Relaxed structures from a DFT study of interstitial H in amorphous In2O3 (in cells of 150 atoms)

They can include metastable forms and reference structures, such as a clean host or a free molecule. Learned potentials proposed many of the starting structures, and made any amorphous part.

A periodic cell (HIn60O90, charge +1), relaxed in r2SCAN:
151
Lattice="12.4862 0 0 0 12.4862 0 0 0 12.4862" pbc="T T T"
In 11.397 6.62 0.024
O 0.476 0.745 0.346
O 8.152 3.725 0.295
O 3.785 3.18 0.524
In 5.931 3.585 0.483
In 12.238 2.846 0.557
O 4.474 8.24 0.614
In 2.616 1.384 0.654
O 4.501 0.159 0.811
In 2.347 7.903 0.793
In 8.072 9.027 0.838
O 2.342 10.411 0.805
In 4.521 10.454 0.944
O 8.545 0.832 1.105
O 12.368 5.06 1.079
In 8.228 5.77 1.097
O 6.617 10.699 1.182
O 11.715 10.685 1.194
In 10.057 11.887 1.251
In 2.383 4.697 1.44
O 9.61 7.522 1.416
O 0.312 8.053 1.35
In 6.441 0.557 1.518
O 6.157 5.287 1.77
O 1.431 2.891 1.883
In 0.864 11.709 1.941
In 8.892 2.759 2.035
In 5.186 7.04 2.205
O 6.536 2.558 2.298
O 2.917 6.547 2.332
O 8.957 10.373 2.343
O 11.044 2.747 2.357
O 2.395 0.486 2.632
O 9.354 4.927 2.685
O 7.005 8.178 2.761
In 11.764 4.675 3.047
O 10.904 0.085 3.134
O 4.472 10.236 3.074
O 3.528 4.058 3.197
In 9.975 7.382 3.425
In 6.856 10.361 3.377
In 0.422 8.509 3.462
O 6.135 12.429 3.53
O 0.874 10.585 3.69
In 5.43 3.613 3.776
In 3.981 12.187 3.827
In 2.072 2.486 3.884
O 11.887 6.606 3.901
O 8.867 2.24 4.138
In 10.115 10.933 4.109
O 1.09 4.42 4.298
O 4.73 7.13 4.256
O 10.955 9.036 4.287
In 11.03 1.841 4.417
In 2.923 5.806 4.466
O 6.747 5.052 4.586
O 2.096 8.036 4.627
In 8.79 4.428 4.715
O 3.691 1.494 4.806
In 6.796 7.294 4.821
In 3.986 9.081 4.799
O 8.842 6.632 4.931
O 0.597 1.312 4.976
O 10.903 4.051 4.963
O 8.244 11.382 4.961
In 7.394 0.894 5.075
O 6.195 9.388 5.188
O 6.159 2.548 5.417
In 0.978 11.537 5.525
O 3.271 11.056 5.562
O 4.168 4.511 5.772
O 11.111 11.306 5.948
In 12.337 5.319 5.989
O 1.889 6.036 6.39
O 8.91 8.848 6.527
In 10.977 9.086 6.5
In 6.19 4.551 6.637
O 0.567 9.701 6.633
O 6.069 12.324 6.638
In 4.627 1.627 6.691
O 10.979 1.801 6.705
In 7.418 10.296 6.714
In 1.798 8.049 6.835
O 8.478 1.292 6.929
O 8.47 4.53 6.852
O 6.725 6.797 6.89
O 3.824 8.611 6.927
O 11.208 6.907 6.953
In 0.568 1.899 7.122
In 8.918 6.742 7.106
In 10.085 12.439 7.331
O 2.775 2.408 7.447
O 0.49 3.975 7.486
In 2.924 4.537 7.495
In 4.189 10.89 7.499
O 1.206 12.346 7.459
In 9.505 2.985 7.824
O 6.083 2.608 8.013
In 5.205 7.507 8.194
O 5.895 9.839 8.193
O 4.94 5.242 8.29
O 8.516 11.3 8.304
In 7.086 0.698 8.405
O 4.261 0.205 8.56
O 11.094 9.489 8.646
In 0.361 10.733 8.593
O 0.951 7.886 8.714
O 9.388 7.215 9.037
O 2.613 10.246 8.958
H 2.765 9.285 9.07
O 11.107 12.111 9.106
O 10.632 3.994 9.23
In 11.433 7.412 9.249
In 2.627 1.321 9.276
O 0.564 1.789 9.387
O 2.245 4.854 9.443
O 8.507 2.022 9.643
In 5.915 3.882 9.642
In 0.203 3.977 9.695
O 3.802 7.578 9.807
In 9.763 10.488 9.946
O 7.714 4.843 9.958
O 6.407 7.836 9.95
O 4.255 2.486 10.2
In 1.89 6.836 10.243
In 6.455 10.026 10.216
O 6.814 12.202 10.274
O 12.371 5.998 10.579
In 8.17 6.849 10.59
O 0.465 11.09 10.72
In 11.908 0.592 10.856
In 9.344 3.841 10.892
In 4.964 0.481 11.061
In 3.176 4.052 11.147
In 2.546 10.679 11.11
O 2.825 0.343 11.166
O 8.283 9.588 11.18
O 4.692 10.629 11.246
O 11.012 8.347 11.261
In 8.379 0.913 11.398
O 5.216 4.907 11.38
In 5.058 7.021 11.411
O 1.704 8.651 11.414
O 1.199 3.346 11.549
O 9.979 11.971 11.569
O 10.69 2.28 11.688
O 9.608 5.756 11.834
O 6.436 1.682 12.032
O 2.735 6.009 12.149
In 12.391 9.543 12.152
O 7.135 7.245 12.459

A periodic cell (HIn60O90, charge +1), relaxed in HSE06:
151
Lattice="12.4862 0 0 0 12.4862 0 0 0 12.4862" pbc="T T T"
O 0.524 0.764 0.342
O 8.167 3.717 0.304
O 3.806 3.164 0.513
In 5.955 3.588 0.474
In 12.265 2.863 0.558
O 4.471 8.211 0.621
In 2.634 1.379 0.654
O 4.522 0.155 0.804
In 2.358 7.837 0.789
In 8.068 9.025 0.837
O 2.364 10.449 0.78
In 4.522 10.446 0.948
O 8.539 0.832 1.108
O 12.303 5.056 1.067
In 8.24 5.767 1.09
O 6.606 10.681 1.204
O 11.74 10.738 1.152
In 10.052 11.886 1.257
O 9.58 7.514 1.43
O 0.368 8.091 1.383
In 6.442 0.567 1.538
In 2.477 4.661 1.467
O 6.165 5.303 1.742
O 1.455 2.912 1.881
In 0.912 11.694 1.911
In 8.912 2.757 2.039
In 5.2 7.042 2.219
O 6.533 2.567 2.288
O 2.952 6.509 2.346
O 8.965 10.365 2.32
O 11.059 2.755 2.363
O 2.415 0.485 2.622
O 9.333 4.913 2.687
O 6.986 8.186 2.771
In 11.778 4.685 3.044
O 4.456 10.24 3.08
O 10.826 0.095 3.154
O 3.557 4.016 3.228
In 9.98 7.389 3.423
In 6.837 10.361 3.378
In 0.42 8.523 3.476
O 6.119 12.434 3.534
O 0.851 10.607 3.683
In 5.465 3.614 3.77
In 3.973 12.178 3.847
In 2.069 2.478 3.888
O 11.88 6.617 3.88
O 8.856 2.261 4.142
In 10.088 10.93 4.111
O 1.102 4.431 4.285
O 4.731 7.137 4.259
O 10.944 9.043 4.291
In 11.02 1.855 4.409
In 2.929 5.797 4.475
O 6.752 5.047 4.596
O 2.094 8.049 4.628
In 8.8 4.448 4.712
In 6.788 7.302 4.832
In 3.987 9.075 4.807
O 3.632 1.446 4.854
O 8.831 6.657 4.923
O 8.218 11.376 4.939
O 0.574 1.341 4.96
O 10.909 4.074 4.953
In 7.389 0.9 5.088
O 6.193 9.39 5.191
O 6.122 2.533 5.415
In 0.945 11.523 5.516
O 3.272 11.023 5.568
O 4.163 4.551 5.786
In 12.337 5.319 5.988
O 11.071 11.294 5.956
O 1.875 6.038 6.385
In 10.958 9.099 6.513
In 6.185 4.546 6.63
O 8.9 8.865 6.567
O 0.544 9.696 6.645
O 6.118 12.335 6.648
In 4.608 1.607 6.704
O 10.981 1.812 6.701
In 7.406 10.32 6.713
O 8.478 4.537 6.844
In 1.782 8.048 6.825
O 8.495 1.311 6.93
O 6.724 6.8 6.892
O 11.218 6.927 6.94
O 3.811 8.592 6.945
In 0.57 1.909 7.111
In 8.917 6.759 7.099
In 10.097 12.462 7.335
O 1.133 12.346 7.41
O 2.767 2.437 7.458
O 0.47 3.977 7.483
In 2.927 4.551 7.493
In 4.158 10.854 7.505
In 9.514 2.998 7.817
O 6.073 2.605 8.014
In 5.205 7.498 8.205
O 5.883 9.854 8.196
O 4.959 5.237 8.281
O 8.522 11.325 8.296
In 7.103 0.719 8.397
O 4.188 0.209 8.456
In 0.334 10.769 8.596
O 0.981 7.887 8.722
O 11.087 9.502 8.675
O 9.419 7.151 9.035
H 2.608 9.292 9.037
O 2.57 10.261 8.959
O 11.1 12.13 9.118
O 10.636 3.948 9.245
In 11.453 7.431 9.245
In 2.644 1.35 9.284
O 0.585 1.774 9.379
O 2.257 4.852 9.438
In 5.901 3.884 9.633
O 8.518 2.004 9.659
In 0.21 3.967 9.683
O 3.834 7.511 9.839
O 6.433 7.839 9.938
In 9.746 10.539 9.937
O 7.706 4.803 9.982
O 4.266 2.484 10.209
In 1.904 6.826 10.246
In 6.451 10.033 10.209
O 6.778 12.221 10.251
O 12.382 5.988 10.539
In 8.172 6.801 10.561
O 0.467 11.086 10.725
In 11.921 0.603 10.869
In 9.353 3.812 10.899
O 2.857 0.339 11.148
In 4.972 0.484 11.099
In 3.173 4.05 11.146
In 2.551 10.68 11.107
O 8.277 9.65 11.18
O 11.066 8.308 11.288
O 4.697 10.614 11.251
In 8.356 0.896 11.402
O 5.21 4.905 11.381
In 5.108 7.02 11.418
O 1.73 8.639 11.431
O 1.205 3.342 11.525
O 9.969 11.995 11.574
O 10.735 2.289 11.697
O 9.597 5.738 11.821
O 6.444 1.678 12.047
O 2.696 5.963 12.174
In 12.419 9.528 12.168
O 7.162 7.247 12.433
In 11.395 6.577 12.463

A periodic cell (HIn60O90, charge +1), relaxed in r2SCAN:
151
Lattice="12.4862 0 0 0 12.4862 0 0 0 12.4862" pbc="T T T"
In 11.365 6.617 0.062
O 8.157 3.722 0.292
O 0.486 0.754 0.356
O 3.797 3.179 0.523
In 5.944 3.575 0.479
In 12.249 2.852 0.564
O 4.476 8.249 0.616
In 2.623 1.379 0.651
O 4.509 0.161 0.792
In 2.346 7.941 0.819
In 8.072 9.03 0.836
O 2.343 10.393 0.777
In 4.517 10.467 0.931
O 8.551 0.836 1.107
O 12.389 5.072 1.093
In 8.222 5.769 1.102
O 6.619 10.703 1.172
O 11.716 10.688 1.212
In 10.06 11.889 1.256
In 2.409 4.698 1.438
O 9.614 7.518 1.42
O 0.314 8.064 1.382
In 6.444 0.557 1.521
O 6.143 5.297 1.743
O 1.449 2.898 1.886
In 0.878 11.704 1.938
In 8.907 2.761 2.034
In 5.18 7.048 2.218
O 6.543 2.561 2.295
O 2.919 6.55 2.324
O 8.963 10.363 2.335
O 11.059 2.753 2.36
O 2.414 0.476 2.625
O 9.358 4.921 2.675
O 7.002 8.182 2.746
O 10.898 0.088 3.139
In 11.794 4.673 3.062
O 4.468 10.232 3.068
O 3.538 4.069 3.205
In 10.005 7.392 3.424
In 6.86 10.366 3.372
In 0.445 8.512 3.5
O 6.131 12.429 3.528
O 0.899 10.589 3.694
In 5.438 3.611 3.772
In 3.981 12.171 3.85
In 2.085 2.488 3.886
O 11.905 6.605 3.916
O 8.878 2.246 4.137
In 10.123 10.928 4.11
O 1.108 4.421 4.315
O 4.738 7.131 4.262
O 10.972 9.038 4.302
In 11.039 1.842 4.419
In 2.925 5.819 4.483
O 6.757 5.053 4.57
In 8.802 4.433 4.707
O 2.117 8.033 4.655
O 3.692 1.483 4.814
In 6.815 7.298 4.798
In 3.997 9.086 4.815
O 8.852 6.641 4.91
O 8.251 11.381 4.938
O 0.606 1.321 4.961
O 10.915 4.06 4.968
In 7.412 0.899 5.076
O 6.206 9.382 5.181
O 6.159 2.547 5.409
In 0.979 11.527 5.534
O 3.282 11.036 5.596
O 4.178 4.529 5.786
O 11.124 11.306 5.947
In 12.343 5.335 6.005
O 1.892 6.046 6.402
O 8.905 8.872 6.53
In 10.979 9.098 6.526
In 6.197 4.538 6.626
O 0.577 9.681 6.642
O 6.151 12.348 6.624
In 4.643 1.59 6.692
O 11.001 1.808 6.7
In 7.398 10.333 6.707
O 8.479 4.534 6.841
O 8.511 1.304 6.934
O 6.761 6.777 6.86
In 1.826 8.056 6.917
O 3.855 8.562 6.932
O 11.172 6.9 6.953
In 0.588 1.912 7.106
In 8.936 6.749 7.087
In 10.114 12.445 7.339
O 2.793 2.415 7.447
O 1.204 12.369 7.443
O 0.501 3.981 7.498
In 2.924 4.545 7.5
In 4.039 10.805 7.621
In 9.52 2.993 7.81
O 6.095 2.634 7.991
In 5.28 7.507 8.135
O 5.877 9.825 8.2
O 4.943 5.293 8.305
O 8.53 11.306 8.306
In 7.106 0.707 8.4
O 4.297 0.209 8.517
In 0.432 10.72 8.621
O 0.895 7.726 8.717
O 11.134 9.483 8.669
O 9.342 7.256 9.033
O 2.532 10.242 8.986
O 11.129 12.107 9.111
In 2.638 1.283 9.248
O 10.629 4 9.221
In 11.386 7.389 9.27
O 0.581 1.785 9.396
O 2.254 4.859 9.46
In 5.93 3.889 9.624
O 8.501 2.036 9.652
In 0.197 3.946 9.7
O 3.719 7.623 9.748
H 3.399 8.547 9.652
In 9.781 10.49 9.936
O 7.718 4.861 9.952
O 6.31 7.801 9.985
O 4.276 2.475 10.179
In 6.464 10.034 10.211
In 1.774 6.77 10.314
O 6.816 12.205 10.271
O 12.299 5.939 10.62
In 8.146 6.866 10.594
O 0.428 11.088 10.776
In 11.914 0.584 10.864
In 9.345 3.85 10.887
In 2.531 10.669 11.047
In 4.969 0.48 11.057
In 3.192 4.017 11.135
O 8.286 9.546 11.149
O 2.834 0.344 11.156
O 4.692 10.601 11.232
O 11.015 8.326 11.283
In 8.381 0.916 11.399
O 5.224 4.895 11.363
O 1.693 8.607 11.42
In 5.05 6.981 11.483
O 1.213 3.367 11.565
O 9.965 11.964 11.571
O 10.71 2.291 11.681
O 9.583 5.765 11.836
O 6.441 1.678 12.034
O 2.825 6.039 12.117
In 12.388 9.536 12.172
O 7.13 7.249 12.465

A periodic cell (HIn60O90, charge +1), relaxed in HSE06:
151
Lattice="12.4862 0 0 0 12.4862 0 0 0 12.4862" pbc="T T T"
In 11.345 6.576 0.022
O 8.166 3.709 0.295
O 0.533 0.773 0.353
O 3.817 3.166 0.512
In 5.964 3.579 0.464
In 12.274 2.868 0.564
O 4.471 8.216 0.619
In 2.64 1.375 0.652
O 2.366 10.426 0.749
O 4.527 0.153 0.785
In 2.353 7.873 0.813
In 8.07 9.028 0.832
In 4.518 10.458 0.933
O 8.541 0.833 1.11
O 12.309 5.067 1.08
In 8.229 5.762 1.092
O 6.607 10.683 1.193
O 11.741 10.741 1.175
In 10.054 11.888 1.263
O 9.593 7.502 1.427
O 0.371 8.108 1.419
In 6.441 0.568 1.539
In 2.504 4.667 1.468
O 6.147 5.317 1.705
O 1.471 2.925 1.883
In 0.928 11.686 1.907
In 8.924 2.757 2.034
In 5.19 7.048 2.232
O 6.535 2.571 2.281
O 2.954 6.519 2.341
O 8.97 10.352 2.313
O 11.073 2.757 2.365
O 2.432 0.478 2.615
O 9.327 4.898 2.67
O 6.983 8.188 2.75
In 11.81 4.68 3.06
O 4.452 10.235 3.075
O 10.817 0.097 3.161
O 3.567 4.034 3.237
In 10.015 7.401 3.419
In 6.84 10.366 3.371
In 0.449 8.525 3.517
O 6.117 12.434 3.53
O 0.883 10.61 3.689
In 5.471 3.608 3.765
In 2.082 2.482 3.888
O 11.9 6.614 3.894
In 3.973 12.162 3.867
O 8.866 2.265 4.139
In 10.096 10.923 4.115
O 1.121 4.434 4.302
O 4.741 7.138 4.266
O 10.965 9.046 4.302
In 11.03 1.854 4.41
In 2.931 5.815 4.496
O 6.756 5.049 4.577
In 8.807 4.451 4.699
O 2.119 8.044 4.662
In 6.809 7.306 4.803
In 3.999 9.082 4.828
O 0.586 1.352 4.946
O 3.642 1.443 4.851
O 8.841 6.663 4.892
O 8.223 11.374 4.917
O 10.918 4.082 4.955
In 7.41 0.904 5.084
O 6.206 9.383 5.182
O 6.13 2.534 5.404
In 0.948 11.509 5.53
O 3.286 11.009 5.605
O 4.17 4.562 5.805
In 12.341 5.334 6.003
O 11.086 11.292 5.955
O 1.875 6.05 6.399
In 10.965 9.108 6.538
In 6.19 4.54 6.618
O 8.899 8.885 6.561
O 6.188 12.367 6.635
In 4.628 1.585 6.696
O 11.004 1.815 6.693
O 0.558 9.671 6.652
In 7.391 10.351 6.707
O 8.486 4.541 6.827
O 8.528 1.318 6.935
O 6.765 6.781 6.856
O 11.171 6.912 6.935
In 1.816 8.055 6.92
O 3.845 8.543 6.953
In 0.591 1.914 7.096
In 8.94 6.764 7.071
In 10.13 12.464 7.346
O 1.137 12.361 7.4
O 2.786 2.439 7.455
O 0.484 3.978 7.493
In 2.916 4.557 7.5
In 4.014 10.793 7.629
In 9.528 3.004 7.792
O 6.086 2.644 7.988
In 5.285 7.503 8.134
O 5.865 9.842 8.199
O 4.956 5.303 8.296
O 8.536 11.329 8.297
O 4.243 0.22 8.443
In 7.122 0.733 8.393
In 0.419 10.736 8.628
O 0.902 7.717 8.723
O 11.124 9.494 8.694
O 9.364 7.195 9.028
O 2.509 10.274 8.992
O 11.128 12.12 9.122
O 10.626 3.952 9.23
In 2.655 1.316 9.257
In 11.394 7.406 9.271
O 0.601 1.77 9.386
O 2.261 4.864 9.456
In 5.902 3.899 9.614
O 8.511 2.012 9.667
In 0.196 3.934 9.687
H 3.446 8.51 9.739
O 3.742 7.585 9.797
In 9.769 10.539 9.928
O 7.7 4.815 9.975
O 6.333 7.802 9.965
O 4.281 2.487 10.19
In 6.463 10.046 10.199
O 6.782 12.224 10.246
In 1.767 6.76 10.32
O 12.295 5.925 10.585
In 8.143 6.811 10.562
O 0.427 11.082 10.784
In 11.928 0.592 10.875
In 9.347 3.813 10.888
In 2.532 10.679 11.046
O 2.864 0.349 11.144
In 4.975 0.485 11.085
In 3.177 4.022 11.139
O 8.28 9.611 11.147
O 4.697 10.58 11.235
O 11.062 8.294 11.311
In 8.356 0.895 11.402
O 5.205 4.908 11.362
O 1.712 8.592 11.436
O 1.211 3.36 11.537
In 5.103 6.989 11.488
O 9.956 11.987 11.578
O 10.753 2.299 11.686
O 9.564 5.741 11.817
O 6.443 1.673 12.045
O 2.765 5.993 12.149
In 12.413 9.522 12.19
O 7.16 7.255 12.434

A periodic cell (HIn60O90, charge +1), relaxed in r2SCAN:
151
Lattice="12.4862 0 0 0 12.4862 0 0 0 12.4862" pbc="T T T"
In 11.346 6.64 0.064
O 8.139 3.702 0.286
O 0.425 0.778 0.382
O 3.774 3.143 0.526
In 5.922 3.555 0.487
In 12.221 2.882 0.557
O 4.498 8.221 0.607
In 2.58 1.334 0.667
O 2.383 10.289 0.749
O 4.474 0.143 0.835
In 2.351 7.976 0.814
In 8.029 8.995 0.851
In 4.506 10.443 0.934
O 8.53 0.82 1.123
O 12.344 5.077 1.089
In 8.207 5.746 1.104
O 6.608 10.693 1.18
O 11.671 10.688 1.228
In 9.971 11.82 1.217
In 2.409 4.697 1.428
O 9.589 7.508 1.432
O 0.301 8.059 1.385
In 6.417 0.547 1.539
O 6.123 5.272 1.757
O 1.424 2.912 1.888
In 8.898 2.749 2.036
In 5.16 7.027 2.22
In 0.547 11.947 2.154
O 6.54 2.551 2.306
O 2.9 6.557 2.318
O 11.052 2.744 2.374
O 8.936 10.34 2.365
O 2.328 0.475 2.639
O 9.332 4.891 2.675
O 6.976 8.173 2.748
O 10.989 0.062 3.094
In 11.786 4.677 3.064
O 4.46 10.22 3.079
O 3.528 4.074 3.201
In 9.999 7.401 3.434
In 6.834 10.361 3.384
In 0.442 8.53 3.486
O 6.102 12.418 3.541
O 0.868 10.613 3.72
In 5.428 3.613 3.768
In 3.928 12.154 3.821
In 2.075 2.501 3.888
O 11.897 6.609 3.918
O 8.883 2.213 4.141
In 10.121 10.934 4.113
O 1.094 4.423 4.321
O 4.723 7.123 4.267
O 10.969 9.045 4.304
In 11.032 1.86 4.44
In 2.91 5.82 4.48
O 6.745 5.047 4.576
In 8.789 4.429 4.709
O 2.099 8.045 4.659
O 3.672 1.467 4.799
In 6.802 7.29 4.8
In 3.987 9.08 4.822
O 8.84 6.636 4.908
O 8.252 11.387 4.934
O 0.588 1.321 4.959
O 10.901 4.064 4.971
In 7.393 0.89 5.081
O 6.199 9.373 5.19
O 6.142 2.538 5.403
O 3.266 11.032 5.603
In 0.99 11.509 5.575
O 4.163 4.517 5.783
O 11.112 11.314 5.948
In 12.331 5.343 6.009
O 1.886 6.043 6.397
O 8.897 8.87 6.524
In 10.971 9.097 6.53
In 6.18 4.53 6.628
O 6.147 12.335 6.626
In 4.622 1.576 6.68
O 10.987 1.803 6.709
O 0.565 9.68 6.67
In 7.391 10.329 6.713
O 8.464 4.529 6.84
O 8.497 1.295 6.943
O 6.751 6.772 6.863
In 1.815 8.05 6.923
O 3.844 8.56 6.937
O 11.155 6.9 6.952
In 0.574 1.911 7.113
In 8.926 6.748 7.09
O 2.776 2.405 7.445
In 10.1 12.437 7.353
O 0.487 3.982 7.496
In 2.911 4.536 7.499
O 1.198 12.372 7.469
In 4.027 10.788 7.63
In 9.497 2.987 7.815
O 6.074 2.627 7.982
In 5.27 7.5 8.14
O 5.87 9.814 8.203
O 4.93 5.285 8.306
O 8.521 11.291 8.316
In 7.083 0.702 8.402
O 4.28 0.198 8.501
In 0.421 10.719 8.65
O 0.882 7.685 8.709
O 11.125 9.48 8.672
O 9.331 7.265 9.037
O 2.519 10.232 9.002
O 11.118 12.1 9.121
In 2.621 1.26 9.245
O 10.613 3.994 9.219
In 11.377 7.396 9.286
O 0.566 1.783 9.402
O 2.244 4.837 9.462
In 5.921 3.874 9.621
O 8.465 2.046 9.655
In 0.18 3.945 9.697
O 3.702 7.605 9.742
H 3.377 8.528 9.655
O 7.704 4.861 9.942
O 6.292 7.791 9.993
In 9.771 10.465 9.951
O 4.267 2.449 10.177
In 6.457 10.03 10.213
In 1.759 6.743 10.319
O 6.802 12.208 10.27
O 12.273 5.934 10.626
In 8.131 6.862 10.595
O 0.42 11.099 10.797
In 11.891 0.587 10.872
In 9.329 3.854 10.885
In 4.946 0.462 11.074
In 3.178 3.984 11.137
In 2.525 10.645 11.069
O 2.81 0.334 11.168
O 8.267 9.529 11.165
O 4.697 10.618 11.227
O 11.017 8.362 11.296
In 8.352 0.925 11.4
O 5.215 4.861 11.365
O 1.655 8.571 11.398
In 5.03 6.948 11.479
O 1.187 3.371 11.563
O 9.925 11.961 11.558
O 10.678 2.29 11.682
O 9.569 5.765 11.838
O 6.414 1.651 12.059
O 2.83 6.019 12.115
In 12.412 9.555 12.213
O 7.115 7.216 12.468

A periodic cell (HIn60O90, charge +1), relaxed in HSE06:
151
Lattice="12.4862 0 0 0 12.4862 0 0 0 12.4862" pbc="T T T"
In 11.324 6.613 0.03
O 8.148 3.682 0.285
O 0.451 0.811 0.395
O 3.792 3.121 0.515
In 5.941 3.551 0.472
In 12.243 2.914 0.554
O 4.516 8.181 0.601
In 2.586 1.32 0.672
O 2.446 10.239 0.709
O 4.483 0.129 0.842
In 2.369 7.951 0.804
In 8.021 8.979 0.852
In 4.524 10.425 0.933
O 8.522 0.814 1.129
O 12.253 5.077 1.077
In 8.214 5.732 1.091
O 6.607 10.672 1.2
O 11.691 10.753 1.191
In 9.946 11.802 1.207
In 2.514 4.678 1.449
O 9.568 7.49 1.443
O 0.35 8.1 1.417
In 6.411 0.556 1.56
O 6.124 5.28 1.726
O 1.446 2.958 1.887
In 8.918 2.743 2.035
In 5.17 7.023 2.23
In 0.478 12.028 2.204
O 6.538 2.557 2.293
O 2.932 6.541 2.326
O 11.069 2.752 2.383
O 8.946 10.325 2.35
O 2.314 0.478 2.63
O 9.292 4.861 2.67
O 6.957 8.178 2.751
O 10.955 0.067 3.102
In 11.813 4.686 3.063
O 4.449 10.226 3.09
O 3.561 4.052 3.229
In 10.013 7.412 3.431
In 6.818 10.364 3.386
In 0.447 8.55 3.494
O 6.086 12.421 3.545
O 0.832 10.647 3.724
In 5.465 3.615 3.755
In 3.906 12.145 3.823
In 2.075 2.51 3.89
O 11.894 6.621 3.895
O 8.88 2.223 4.144
In 10.105 10.933 4.116
O 1.11 4.443 4.313
O 4.726 7.131 4.27
O 10.965 9.055 4.306
In 11.024 1.892 4.443
In 2.918 5.822 4.489
O 6.746 5.045 4.584
In 8.795 4.451 4.7
O 2.098 8.066 4.665
O 3.624 1.428 4.823
In 6.797 7.299 4.804
In 3.991 9.077 4.832
O 0.568 1.369 4.939
O 8.83 6.66 4.889
O 8.234 11.385 4.908
O 10.906 4.094 4.959
In 7.391 0.895 5.088
O 6.203 9.376 5.191
O 6.113 2.525 5.393
O 3.262 11.006 5.61
In 0.978 11.473 5.586
O 4.155 4.549 5.801
In 12.332 5.35 6.009
O 11.074 11.298 5.959
O 1.876 6.05 6.391
In 10.958 9.107 6.545
In 6.171 4.531 6.618
O 8.893 8.883 6.557
O 6.184 12.349 6.634
In 4.605 1.569 6.676
O 10.991 1.813 6.706
O 0.548 9.668 6.693
In 7.388 10.348 6.711
O 8.47 4.534 6.824
O 8.514 1.308 6.944
O 6.756 6.777 6.859
O 11.151 6.914 6.929
In 1.808 8.048 6.929
O 3.837 8.545 6.955
In 0.58 1.915 7.101
In 8.93 6.762 7.076
O 2.769 2.425 7.449
O 1.131 12.366 7.432
In 10.117 12.457 7.362
O 0.476 3.982 7.488
In 2.901 4.546 7.496
In 4.005 10.771 7.639
In 9.5 2.999 7.801
O 6.064 2.632 7.973
In 5.276 7.494 8.139
O 5.862 9.828 8.201
O 4.945 5.29 8.297
O 8.53 11.312 8.307
O 4.224 0.205 8.42
In 7.096 0.726 8.392
O 0.885 7.658 8.708
O 11.118 9.492 8.701
In 0.407 10.739 8.667
O 9.353 7.206 9.035
O 2.498 10.259 9.009
O 11.118 12.114 9.136
O 10.613 3.946 9.225
In 2.64 1.285 9.253
In 11.385 7.415 9.297
O 0.59 1.769 9.395
O 2.254 4.834 9.457
In 5.898 3.877 9.606
O 8.472 2.026 9.669
In 0.18 3.934 9.683
H 3.409 8.486 9.718
O 3.72 7.566 9.776
In 9.756 10.512 9.942
O 7.692 4.815 9.957
O 6.31 7.786 9.978
O 4.274 2.448 10.185
In 6.459 10.037 10.201
O 6.769 12.227 10.242
In 1.751 6.724 10.326
O 12.268 5.919 10.596
In 8.126 6.806 10.563
O 0.424 11.101 10.813
In 11.905 0.6 10.886
In 9.336 3.821 10.885
In 4.948 0.454 11.108
In 3.167 3.978 11.138
In 2.532 10.64 11.07
O 2.832 0.33 11.163
O 8.261 9.587 11.164
O 4.712 10.613 11.223
O 11.059 8.338 11.329
In 8.321 0.906 11.4
O 5.206 4.857 11.361
O 1.653 8.543 11.399
O 1.185 3.37 11.536
In 5.068 6.939 11.477
O 9.905 11.982 11.558
O 10.722 2.301 11.685
O 9.552 5.742 11.822
O 6.411 1.633 12.078
O 2.805 5.981 12.136
In 12.437 9.548 12.241
O 7.146 7.209 12.439
